Within rev-vdW-DF2, decomposition of adsorbed Ir(CH₂CHCH)(CO)₃ to adsorbed Ir(CO)₃ and adsorbed CH₂CHCH on Al/Ir-terminated IrAl(110) is found to have a stretched Ir-C bond length in the TS geometry (bond breaking) of 3.44 Å, an imaginary frequency of the transition state (magnitude, rigid slab) of 10 cm^-1, a q_Bader(ads) at the TS of -2.00 e and a ZPE correction to E_a,fwd of 0.00 eV.
the reaction IrCp(CO)* → Ir(Cp)* + CO* on Ir(111) was studied in rev-vdW-DF2, where its stretched Ir-C bond length in the TS geometry (bond breaking) equals 2.47 Å, its imaginary frequency of the transition state (magnitude, rigid slab) equals 95 cm^-1, its q_Bader(ads) at the TS equals 0.16 e and its ZPE correction to E_a,fwd equals -0.01 eV.